Computed values

The recoil ejection of F from the surface of H-terminated Si(100)-(2×1) (initially one H per dimer atom) with 1.7 H atoms per nm² replaced by F (outermost F atom with 1 F-Si bond to the surface, recoil along the outward surface normal, 1.18 nm² cell, 0 K) was studied in DFT (r2SCAN) (remark: Bader's method divides the host's own bonds unreliably), where its mean Bader charge on the bonded Si neighbors before the kick equals 0.77 e.